Calculated properties

[DFT (r2SCAN)] Ge (Fd-3m), B interstitial at the 30° Shockley partial dislocation, Burgers vector 1/6⟨112⟩, line along ⟨110⟩, glide plane (111), core structure: glide set, with its core atoms paired along the line, one defect per 16.1 Å of line: nearest-neighbor distance of B at the dislocation core, charge state -1 = 1.99 Å, Löwdin atomic charge of B at the dislocation core (defect charge state -1) = -0.64 e, distance from the dislocation core center to the most stable site, q = -1 = 1.1 Å, excess Voronoi volume of its most stable site in the clean dislocation core, for charge state -1 = 1.4 %
[DFT (r2SCAN)] SiC (F-43m), B_i at the 90° Si-core Shockley partial, Burgers vector 1/6⟨112⟩, line along ⟨110⟩, glide plane (111), core structure: glide set, with the double-period reconstruction, one defect per 12.3 Å of line: shortest interatomic distance from B in the bulk crystal (charge state +3) = 1.74 Å, net charge on the boron atom from Löwdin population analysis, for the bulk defect with total charge +3 = 0.20 e